Calculated properties

Within r2SCAN+rVV10, monoclinic C8H22I4N2Pb (space group P21/c) is found to have a N-site Vzz of 1.32 ×10²¹ V/m², a η of the EFG at N of 0.25, a N quadrupolar coupling constant CQ (absolute value) of 0.654 MHz, a frequency of the uppermost N NQR line of 0.531 MHz, a Pb-site Vzz of -9.02 ×10²¹ V/m² and a η of the EFG at Pb of 0.65. Within DFT (r2SCAN), trigonal V4CNS2 (space group P-3m1) is found to have a formation energy of -0.99 eV per atom. Within DFT (r2SCAN), hexagonal LuCo3B2 (space group P6/mmm) is found to have a real part of the dielectric function at 633 nm of -2.1 and an ε″(633 nm) of 20. Within DFT (r2SCAN), monoclinic SrNiSi (space group P21/c) is found to have a ⟨V_Bader⟩(Sr) of 19.8 Å3, a ⟨V_Bader⟩(Ni) of 19.5 Å3 and a ⟨V_Bader⟩(Si) of 24.7 Å3. Ba3HfNb4O15 (space group P4bm) was studied in DFT (r2SCAN), where its formation energy equals -3.22 eV per atom. Within r2SCAN+rVV10, GdAt2Br (space group C2/m) is found to have a formation energy of -1.56 eV per atom. monoclinic Ba3IrO6 (space group C2/m) was studied in DFT (r2SCAN), where its Ir spin moment magnitude (with SOC) equals 1.13 μ_B and its O spin moment magnitude (with SOC) equals 0.15 μ_B. Within r2SCAN+rVV10, orthorhombic Cs2SnI3Cl (space group Immm) is found to have an I 5p-band center vs. VBM (occupied states) of -2.56 eV, an electron occupation of the 3p subshell per chlorine atom of 5.5 and a Cl 3p-band center vs. VBM (occupied states) of -3.73 eV. Within r2SCAN+rVV10, orthorhombic CrO3 (space group Pnma) is found to have a K0 of 19 GPa. hexagonal ScAuIn (space group P63/mmc) was studied in DFT (r2SCAN), where its plasma frequency equals 5.31 eV, its square root of the mean-square Fermi velocity equals 6.91 ×10⁵ m/s, its electrical resistivity times electron MFP equals 12.6 ×10⁻¹⁶ Ω m², its lowest plasma frequency ωp equals 4.64 eV, its maximum plasma frequency equals 6.44 eV and its figure of merit ρλ along the optimal transport axis equals 8.72 ×10⁻¹⁶ Ω m². Within DFT (r2SCAN), monoclinic KLuP2O7 (space group P21/c) is found to have an electron occupation of the 3p subshell per phosphorus atom of 1.1, a P 3p-band center vs. VBM (occupied states) of -5.01 eV, an electron occupation of the 2p subshell per oxygen atom of 5.0 and an O 2p-band center vs. VBM (occupied states) of -2.61 eV. hexagonal Zr5Si3S (space group P63/mcm) was studied in DFT (r2SCAN), where its average Bader charge of Zr equals 1.35 e, its average Bader charge of Si equals -1.77 e and its average Bader charge of S equals -1.41 e. Within DFT (r2SCAN), BaSrSn4 (space group P2/m) is found to have a volume of 34.5 Å^3/atom. Within hybrid DFT (HSE06), trigonal BiRh2Te3 (space group P-3m1) is found to have a theoretical band gap including spin-orbit coupling of 0.00 eV. Within DFT (r2SCAN), LaY2Au2Zn2Si4 (space group Immm) is found to have an electron occupation of the 5d subshell per gold atom of 9.6, a centroid of the occupied Au 5d PDOS (EF = 0) of -5.68 eV, an electron occupation of the 3d subshell per zinc atom of 9.9, a centroid of the occupied Zn 3d PDOS (EF = 0) of -7.83 eV, an electron occupation of the 3p subshell per silicon atom of 3.3 and a centroid of the occupied Si 3p PDOS (EF = 0) of -3.36 eV. orthorhombic SnO2 (space group Pbcn) was studied in DFT (r2SCAN), where its energy spacing of the two uppermost valence bands equals 0.00 eV. Within DFT (r2SCAN), Fr3Na2F5 (space group I4/mmm) is found to have a me* (∥ ab) of 0.38 m0 and an effective electron mass in the c direction of 0.41 m0. Within DFT (r2SCAN), orthorhombic YSc2Pt (space group Immm) is found to have a real part of the dielectric function at 633 nm of -4.0 and an ε″(633 nm) of 16. Within DFT (r2SCAN), Sr5Pb3F (space group I4/mcm) is found to have a logarithmic volume derivative of the magnetic moment of 0.40 and a K of 31.7 GPa. trigonal Cs3GdV2O8 (space group P-3m1) was studied in DFT (r2SCAN), where its Gd-site Vzz equals 2.68 ×10²¹ V/m², its η of the EFG at Gd equals 0.00, its Gd quadrupolar coupling constant CQ (absolute value) equals 82.5 MHz, its frequency of the uppermost Gd NQR line equals 41.2 MHz, its V-site Vzz equals -0.58 ×10²¹ V/m² and its η of the EFG at V equals 0.00. Within hybrid DFT (HSE06), monoclinic Ba3YAs3 (space group P21/c) is found to have a theoretical band-gap energy of 1.97 eV. Within r2SCAN+U, Li2VOF4 (space group Cc) is found to have an energy above the convex hull of 19 meV per atom and a theoretical density of 2.95 g/cm3. KCuMgSe2 (space group P2/c) was studied in hybrid DFT (HSE06), where its theoretical band-gap energy equals 3.22 eV. Pt2VGa (space group P4/mmm) was studied in DFT (r2SCAN), where its interband contribution to ε2 at 3 eV equals 21 and its interband contribution to ε2 at 5 eV equals 9.6. monoclinic Y6CN2 (space group C2/m) was studied in r2SCAN+rVV10, where its C44 equals 50.4 GPa, its C55 equals 48.4 GPa, its C66 equals 31.8 GPa, its C15 equals -22.3 GPa, its C25 equals 13.6 GPa and its C35 equals 32.7 GPa. Within DFT (r2SCAN), orthorhombic ordered Hf0.5Ti0.5Zn2 (space group Pmmm) is found to have a largest spin magnetic moment in an atom-centered sphere of 0.62 μ_B. rhombohedral ordered Ca2Ge0.5Si0.5 (space group R-3m) was studied in DFT (r2SCAN), where its Ge-site Vzz equals 0.033 ×10²¹ V/m², its η of the EFG at Ge equals 0.00, its Ge quadrupolar coupling constant CQ (absolute value) equals 0.156 MHz, its frequency of the uppermost Ge NQR line equals 0.026 MHz and its Si-site Vzz equals 0.00 ×10²¹ V/m². monoclinic Cs2NiPuO6 (space group C2/m) was studied in r2SCAN+U, where its μ_Pu equals 1.26 μ_B. Within DFT (r2SCAN), tetragonal RuRh3In4 (space group P4/mmm) is found to have an electron occupation of the 4d subshell per ruthenium atom of 7.6, a centroid of the occupied Ru 4d PDOS (EF = 0) of -1.70 eV, an electron occupation of the 4d subshell per rhodium atom of 8.5, a centroid of the occupied Rh 4d PDOS (EF = 0) of -2.46 eV, an electron occupation of the 5s subshell per indium atom of 0.9 and a centroid of the occupied In 5s PDOS (EF = 0) of -6.84 eV. cubic Cs2NaInI6 (space group Fm-3m) was studied in hybrid DFT (HSE06), where its theoretical minimum direct band gap equals 1.59 eV, its theoretical band gap including spin-orbit coupling equals 1.36 eV and its theoretical lowest direct energy gap with spin–orbit effects equals 1.36 eV. Within r2SCAN+rVV10, orthorhombic Rb2Np2S5 (space group Cmce) is found to have a PDOS(EF) of neptunium 6d orbitals per eV per atom of Np of 0.009, a PDOS(EF) of neptunium 5f orbitals per eV per atom of Np of 0.071 and a PDOS(EF) of sulfur 3p orbitals per eV per atom of S of 0.030. cubic Zr6In2H (space group Fm-3m) was studied in DFT (r2SCAN), where its real part of the dielectric function at 633 nm equals 0.38 and its ε″(633 nm) equals 20.